[r2SCAN+rVV10] SiOCH, modeled as methylated amorphous SiO2 with 2.8 Si-CH3 and 1.4 OH per nm², reaction RuCpEt(CO)2 → Ru(C5H5)Et(CO)* + CO (RuCpEt(CO)2 = dicarbonyl(cyclopentadienyl)(ethyl)ruthenium), 1.45 nm² cell (remark: this method missed its lab check on barriers; one patch of a glass that a learned potential made; the slab may have a lower form): Ea from the adsorbed state = 2.13 eV, apparent barrier (transition state vs. separated reactants) = 1.37 eV